First-principles data

[r²SCAN+rVV10] RbAuH2F8 [C2/m]: shortest H–F bond length = 0.95 Å, shortest Au–F bond length = 1.91 Å, shortest Rb–F bond length = 2.86 Å